[PBEsol] monoclinic CsAg3S2 (100) surface (space group C2/m, No. 12), 14.6 Å thick: ionisation energy = 4.02 eV
[HSE06] WS3 (space group P4/ncc), sheet, 3 layers: ionisation energy = 6.20 eV
[HSE06@PBE] orthorhombic tridymite (SiO2) (space group C2221, No. 20), (110) surface, 4.4 Å thick: ionisation energy = 9.72 eV [expt.: SiO2 (amorphous): ionisation energy = 9.4 eV]
[r²SCAN] cubic BaCl2 (111) surface (space group Fm-3m, No. 225), 4.3 Å thick: ionisation energy = 7.35 eV
[BLYP] AlCl3, Ge substituting for Al in a sheet, 12.5% Ge: ionisation energy = 6.53 eV
[PBEsol] trigonal Pb2SSe (11-20) surface (space group P3m1, No. 156), 8.4 Å thick: ionisation energy = 4.48 eV
[HSEsol] CdPbSeTe (space group P3m1), (11-20) surface, 6.9 Å film: ionisation energy = 5.43 eV
[HSE06@PBE] δ-GaSe, 2D sheet, 3L: ionisation energy = 5.68 eV [expt.: GaSe (phase not stated): ionisation energy = 5.4 eV]
[PBEsol] zinc-blende SiGe (110) surface, 7.8-Å-thick slab passivated with hydrogen: ionisation energy = 4.54 eV
[LDA] PbO (space group Pmn21), sheet, 3 layers: ionisation energy = 4.93 eV
[PBEsol] orthorhombic Sr2Si (010) surface (space group Pnma, No. 62), 10.2 Å thick: ionisation energy = 2.67 eV
[LDA] tetragonal PbSnTe2 (110) surface (space group P4/mmm, No. 123), 12.7 Å thick: ionisation energy = 4.59 eV
[PBE+D3(BJ)] rhombohedral Hg2Zn3S4Se (11-20) surface (space group R3m, No. 160), 7.9 Å thick: ionisation energy = 5.91 eV
[r2SCAN+D3(BJ)-ATM] rhombohedral Pt3Se4S2 (space group R3, No. 146), 2D sheet, 2L (remark: doubtful): ionisation energy = 5.18 eV
[PBE] HfZrO4 (space group P-421m), (001) surface, 6.4 Å film: ionisation energy = 6.28 eV
[PBEsol] BSb, 2D sheet: ionisation energy = 4.56 eV
[vdW-DF-C09] ScGe2SbSe5 (space group P3m1), sheet, 1 layer (remark: doubtful): ionisation energy = 4.99 eV
[PBE] orthorhombic TiSnO4 (010) surface (space group Cmmm, No. 65), 10.0 Å thick: ionisation energy = 7.14 eV
[PBE] orthorhombic MgZn2O3 (010) surface (space group Imm2, No. 44), 4.9 Å thick: ionisation energy = 5.86 eV
[PBEsol] rhombohedral MgSiN2 (11-20) surface (space group R-3m, No. 166), 4.2 Å thick: ionisation energy = 3.99 eV
[LDA] rhombohedral WSTe (space group R3m, No. 160), 2D sheet, 2L (remark: doubtful): ionisation energy = 5.95 eV
[LDA] AlN (space group P-6m2), sheet, 2 layers (remark: doubtful): ionisation energy = 5.87 eV [expt.: AlN (P63mc): ionisation energy = 9.5 eV (air-exposed epitaxial film, unchanged after sputter and anneal, synchrotron ARUPS)]
[LDA] AgSO3F (space group C2/m), sheet, 2 layers: ionisation energy = 7.04 eV
[PBE] Si (001) surface, 5.4-Å-thick slab passivated with hydrogen: ionisation energy = 5.40 eV